Calculated properties

At the optB88-vdW//rev-vdW-DF2 level, the reaction IrCp(CO)2* + O* → Ir(cyclo[CCHCHCHCH])(CO)2* + OH* on Ir(211) (remark: the same calculation in rev-vdW-DF2 missed its lab check; a pose with a barely broken bond is lower) shows an ETS − EIS, with the reactants adsorbed separately as the initial state of 2.23 eV.

At the rev-vdW-DF2 level, the CCHCH2CO + O → CCHCHCO + OH reaction with all species adsorbed on Ru(0001) (remark: this method missed its lab check) shows an ETS − EIS, with the reactants adsorbed separately as the initial state of 1.28 eV.

At the optB88-vdW//rev-vdW-DF2 level, H2O* + O* → 2 OH* on the Ni/Si-terminated NiSi(111) surface (remark: the same calculation in rev-vdW-DF2 missed its lab check; a lower minimum lies just before the saddle; the top lies below the separated reactants or products) shows an ETS − EIS, with the reactants adsorbed separately as the initial state of -0.24 eV.

At the optB88-vdW//rev-vdW-DF2 level, the N2H4 + I → NH2NH + HI reaction with all species adsorbed on Mo(111) (remark: the same calculation in rev-vdW-DF2 missed its lab check) shows an ETS − EIS, with the reactants adsorbed separately as the initial state of 2.38 eV.

At the optB88-vdW//rev-vdW-DF2 level, the step in which surface-bound Al(N(CH3)2)3 and TiF4 react to leave Al(N(CH3)2)3F and TiF3 bound to the aluminum-terminated (110) face of gamma-TiAl (remark: the same calculation in rev-vdW-DF2 missed its lab check) shows an ETS − EIS, with the reactants adsorbed separately as the initial state of 1.17 eV.

According to optB88-vdW//rev-vdW-DF2, the CH2CHCHCH + O → CH2CHCHC + OH reaction with all species adsorbed on Rh(111) (remark: the same calculation in rev-vdW-DF2 missed its lab check) has an ETS − EIS, with the reactants adsorbed separately as the initial state of 1.37 eV.

According to rev-vdW-DF2, the reaction TiBr4* + SiCl3* → TiBr3* + SiBrCl3* on Si-terminated C49-TiSi2(021) (axes a < c < b) (remark: this method missed its lab check; the path may rise further; only an estimate, as no saddle converged; further bonds break past the saddle; the top lies below the separated reactants or products) has an ETS − EIS, with the reactants adsorbed separately as the initial state of -0.03 eV.

According to rev-vdW-DF2, H* + Ti(C2H5)(CH3)Cl2* → C2H6* + Ti(CH3)Cl2* on Al-terminated Al3Ti(110) (remark: this method missed its lab check) has an ETS − EIS, with the reactants adsorbed separately as the initial state of 0.84 eV.

At the RPBE//rev-vdW-DF2 level, the WOCl4 + Si → WOCl3 + SiCl reaction with all species adsorbed on W(110) (remark: the barrier may be far too high, as the path may not begin at the reactant's lowest pose) shows an ETS − EIS, with the reactants adsorbed separately as the initial state of 0.67 eV.

According to rev-vdW-DF2, the reaction Ru(acac)2* + H* → Ru(acac)* + Hacac* on Ru/Si-terminated CsCl-type RuSi(110) (Hacac: acetylacetone (enol), acac: acetylacetonate) (remark: this method missed its lab check; the surface itself rearranges; the barrier may be too low, as DFT didn't follow the whole path; DFT didn't follow the whole path) has an ETS − EIS, with the reactants adsorbed separately as the initial state of 1.30 eV.

At the rev-vdW-DF2 level, the CH3NC(CH3)NC + O → CH2NC(CH3)NC + OH reaction with all species adsorbed on Ni(111) (remark: this method missed its lab check) shows an ETS − EIS, with the reactants adsorbed separately as the initial state of 1.21 eV.

According to RPBE//rev-vdW-DF2, the N(CH3)2 + O → CH3NCH2 + OH reaction with all species adsorbed on Cu(111) has an ETS − EIS, with the reactants adsorbed separately as the initial state of 0.71 eV.

According to r2SCAN+rVV10//rev-vdW-DF2, Al(CH3)* + H* → Al* + CH4* on Al/Rh-terminated RhAl(110) (remark: the same calculation in rev-vdW-DF2 missed its lab check) has an ETS − EIS, with the reactants adsorbed separately as the initial state of 1.96 eV.

At the rev-vdW-DF2 level, the reaction MoCl2* + H* → MoCl* + HCl* on Si-terminated Mo3Si(110) (remark: this method missed its lab check) shows an ETS − EIS, with the reactants adsorbed separately as the initial state of 1.12 eV.

According to rev-vdW-DF2, the reaction CoH(PF3)4* + H* → Co(PF3)4* + H2* on Al/Co-terminated CoAl(110) (remark: this method missed its lab check; only an estimate, as no saddle converged) has an ETS − EIS, with the reactants adsorbed separately as the initial state of 0.68 eV.

At the rev-vdW-DF2 level, the reaction between adsorbed NH2 and one oxygen adatom yielding surface-bound NH and OH on the Si-terminated (011) face of IrSi (axes chosen so that b < a < c) (remark: this method missed its lab check; a lower minimum lies just before the saddle) shows an ETS − EIS, with the reactants adsorbed separately as the initial state of 0.06 eV.

According to r2SCAN+rVV10//rev-vdW-DF2, the elementary step SiH4* + F* → SiH3* + HF* on hexagonal MoSi2(10-11) with Si termination (remark: the same calculation in rev-vdW-DF2 missed its lab check) has an ETS − EIS, with the reactants adsorbed separately as the initial state of 1.68 eV.

According to optB88-vdW//rev-vdW-DF2, the reaction TaHBr4* + H* → TaBr4* + H2* on Al-terminated Al3Ta(110) (remark: the same calculation in rev-vdW-DF2 missed its lab check) has an ETS − EIS, with the reactants adsorbed separately as the initial state of 1.23 eV.

According to RPBE//rev-vdW-DF2, the reaction Al(CH3CH(CH2)CH3)3Cl* + ScCp2* → Sc(CH3CH(CH2)CH3)Cp2* + Al(CH3CH(CH2)CH3)2Cl* on Al/Sc-terminated Al3Sc(111) has an ETS − EIS, with the reactants adsorbed separately as the initial state of 1.82 eV.

According to r2SCAN+rVV10//rev-vdW-DF2, the reaction of adsorbed SiCH3 with adsorbed H to give adsorbed CH4 and adsorbed Si on the Si-terminated (10-12) surface of TaSi2 (remark: the same calculation in rev-vdW-DF2 missed its lab check) has an ETS − EIS, with the reactants adsorbed separately as the initial state of 2.38 eV.

According to rev-vdW-DF2, the reaction NbCp(CO)4* + H* → Nb(CO)4* + CpH* on Si-terminated NbSi2(10-12) (remark: this method missed its lab check; the saddle is only one stage's, and another may be higher; the barrier may be far too high, as the path may not begin at the reactant's lowest pose; DFT didn't follow the whole path) has an ETS − EIS, with the reactants adsorbed separately as the initial state of 1.93 eV.